Computed values

With HSE06, we obtain for the barium gallium silicide BaGa$_2$Si$_2$ [P$\bar{3}$m1] (remark: doubtful: it includes the strain energy of another functional's geometry) a formation energy of -0.24 eV per atom.
With r2SCAN, we obtain for intermetallic LaAgGa$_6$ [P4/mmm] a formation energy of -0.38 eV per atom.
Calculations on the sodium gold barium selenide NaAuBaSe$_2$ [P2/c] with revTPSS (remark: doubtful: it includes the strain energy of another functional's geometry) yield a formation energy of -1.21 eV per atom.
With PET-OMAD-S (machine-learned potential), we obtain for the magnesium hafnium nitride MgHf$_3$N$_4$ [Pm$\bar{3}$m] a formation energy of -1.80 eV per atom.
With r2SCAN+rVV10, we obtain for the titanium tantalum aluminum carbide Ti$_5$TaAl$_2$C$_4$ [P$\bar{3}$m1] a formation energy of -0.90 eV per atom.
Calculations on CsMgTlF4 [I4mm] with PET-MAD-S 1.6 (machine-learned potential) yield a formation energy of -3.07 eV per atom.
Calculations on ordered Ag$_2$CdIn$_{0.5}$Ga$_{0.5}$ [Cmmm] with PET-OMat-S (machine-learned potential) yield a formation energy of -0.01 eV per atom.
Calculations on HfVGe2 [Imm2] with r2SCAN yield a formation energy of -0.13 eV per atom.
With optB88-vdW, we obtain for Cd1 Ga4 Sb4 Te1 [R3m] a formation energy of -0.19 eV per atom.
With PBEsol, we obtain for intermetallic Al$_4$ZnGa [P4/mmm] a formation energy of 0.01 eV per atom.
With optB86b-vdW, we obtain for Ge1 O6 Y2 Zn1 [R3] a formation energy of -2.78 eV per atom.
With r2SCAN, we obtain for the iron gallium selenide FeGa$_2$Se$_4$ [P$\bar{4}$2m] (remark: not the ground state) a formation energy of -0.61 eV per atom.
With PBEsol, we obtain for ordered Si$_{0.5}$Ge$_{0.5}$O$_2$ [I$\bar{4}$m2] a formation energy of -2.17 eV per atom.
Calculations on BaPtSi3 [I4mm] with optPBE-vdW yield a formation energy of -0.59 eV per atom.
Calculations on ordered Hf$_{0.5}$Zr$_{0.5}$B$_2$ [Pmmm] (1 + 1 superlattice) with MS2 (remark: doubtful: it includes the strain energy of another functional's geometry) yield a formation energy of -1.03 eV per atom.
Calculations on the tantalum vanadium palladium silicide TaVPd$_2$Si$_4$ [P4/mmm] with LDA yield a formation energy of -0.42 eV per atom.
Calculations on ordered LiIn$_{0.5}$Ga$_{0.5}$SeTe [C2] with PBEsol yield a formation energy of -0.71 eV per atom.
Calculations on the titanium niobium silicide TiNbSi$_4$ [P$\bar{1}$] with vdW-DF (remark: doubtful: it includes the strain energy of another functional's geometry) yield a formation energy of -0.28 eV per atom.
With PET-OMAD-S (machine-learned potential), we obtain for SnGe5 [P-4m2] a formation energy of 0.03 eV per atom.
Calculations on intermetallic YPd$_4$Ag [F$\bar{4}$3m] with WC yield a formation energy of -0.56 eV per atom.
Calculations on In4AsBi3 [R3m] with optPBE-vdW yield a formation energy of -0.01 eV per atom.
With MACE-MPA-0 (machine-learned potential), we obtain for ordered HgS$_{0.8}$Se$_{0.2}$ [R3m] a formation energy of -0.15 eV per atom.
Calculations on the titanium oxide Ti$_2$O [P4$_2$/mnm] with HSE06 (remark: doubtful: it includes the strain energy of another functional's geometry) yield a formation energy of -1.84 eV per atom.
Calculations on Al2 Ga2 Ge1 Sb2 Te1 [C2] with MACE-MPA-0 (machine-learned potential) yield a formation energy of -0.16 eV per atom.
Calculations on the silver copper sulfide AgCuS [P6$_3$/mmc] with SCAN yield a formation energy of -0.10 eV per atom.
With TM, we obtain for intermetallic Hf$_3$RhCu$_2$ [P4/mmm] a formation energy of -0.33 eV per atom.
With r2SCAN, we obtain for the calcium magnesium oxide Ca$_3$MgO [Pm$\bar{3}$m] a formation energy of -1.25 eV per atom.
Calculations on PtCuAl6 [P4/mmm] with HSE06 (remark: doubtful: it includes the strain energy of another functional's geometry) yield a formation energy of -0.28 eV per atom.
Calculations on In3GaP3As [Cm] with LDA (remark: doubtful: it includes the strain energy of another functional's geometry) yield a formation energy of -0.23 eV per atom.
Calculations on Al2 As2 In1 N1 [P3m1] with HSE06 (remark: doubtful: it includes the strain energy of another functional's geometry) yield a formation energy of -0.32 eV per atom.
With PET-OMAD-S (machine-learned potential), we obtain for intermetallic Cu$_3$Zn [I4/mmm] a formation energy of -0.08 eV per atom. Experiment gives Cu3Zn (phase not stated) a formation enthalpy of -30.1 kJ/mol (298 K).
With HSE06, we obtain for intermetallic ScRhCu$_2$ [I4/mmm] (remark: doubtful: it includes the strain energy of another functional's geometry) a formation energy of -0.55 eV per atom.